Task: estimate the HSE06 result for Sc on Zr's site in monoclinic ZrO2 (P21/c) (charge 0, spin 1/2, about C1 symmetry, nucleus: O with 3 Zr at 2.04 to 2.18 Å, 2.82 Å from the atom with the most spin) (remark: a lower, rearranged state exists).
Answer: l = 1 component of the spin population in the atom's PAW sphere 0.038 electrons

Q: What does r2SCAN-D4/SMD//B3LYP-D4 give for aqueous Si-Ge scission with HF as the etching species (Si(GeH3)(OH)2-GeH3 cluster for SiGe) (no additional explicit waters, 1 M etchant, direct pathway without adduct formation) (remark: this method missed its lab check; the change with temperature is unreliable; ωB97M-V's barriers for Ge and SiGe are far above those from measured etch rates)?
A: The common logarithm of the transition-state theory (TST) rate per bond per second in 1 molar etchant at 80 °C is -8.2.